DFT results

crystal & theory & remark & result \\
\hline
Y3Pt on amorphous Al2O3 & DFT (r2SCAN) & a learned potential made the glass & work function Φ of the detached electrode 2.95 eV \\
Ag$_3$Sn(001) [Pmmn]/BeS(110) [F$\bar{4}$3m] interface & r2SCAN+rVV10 & this method failed a lab check: work of separation & interfacial work of separation 0.360 J m⁻² \\